Calculated properties

Compound	Space group	System	Functional	Remark	Result	expt.
cubic LiCuTi4S8	#216	uniaxially strained by -2% along [111]	PET-OMAD-S (machine-learned potential)	-	volume 17 Å³ per atom	-
trigonal Zr2TiSe6	#164	-	DFT-LDA	doubtful: it includes the strain energy of another functional's geometry	formation energy -1.2 eV per atom	-
MgO	-	-	DFT-LDA	-	calculated smallest direct gap 4.820 eV	band gap = 7.7 eV (approximate)
rhombohedral MnVN2	#166	uniaxially strained by -1% along [11-20]	MACE-MPA-0 (machine-learned potential)	-	volume 8 Å³ per atom	-